Calculated properties

compound & space group & case & functional & substitutional energy [eV] \\
\hline
ordered YCu$_{2}$Ga$_{0.5}$Al$_{1.5}$ & P$\bar{4}$m2, no. 115 & $\mathrm{Si_{Ga}}$, 1 out of 4 & r²SCAN & -0.1 \\